Simulation summary

We ran r2SCAN meta-GGA on Zr2Pd3Au2 in C2/m and found that its unscreened Drude plasma frequency ħω_p is 3.39 eV, its lowest unscreened intraband plasma energy over electric-field directions is 2.67 eV, its lowest bulk plasmon energy is 11.44 eV, its solar absorptance αs (opaque) is 49 %, its light transmittance τv of a 10 nm layer is 21 % and its width of the hyperbolic region is 0.00 eV.